First-principles data

| crystal | symmetry | theory | mass density [g cm⁻³] | cohesive energy per atom [eV atom⁻¹] |
|---|---|---|---|---|
| Zn2SiO3Se | Pbcm | r2SCAN+rVV10 | 4.45 | 4.71 |